Within r2SCAN, a (100)-oriented Fe$_{4}$ScSi$_{2}$ surface (Pnnm) is found to have a work function Φ of 3.7 eV.
Within r2SCAN, a (20$\bar{1}$)-oriented Pt$_{3}$Sb$_{4}$Sn$_{2}$ surface (Pm) is found to have a specific surface energy of 0.9 J/m².
Within DD-RSH-CAM with spin-orbit coupling, CdO$_{2}$Rb$_{2}$ (Pbcn) is found to have a theoretical energy gap of 4.2 eV.
CeIn$_{6}$PbPt$_{2}$ (I4/mmm) was studied in r2SCAN+rVV10, where its formation energy from the elements equals -0.6 eV per atom.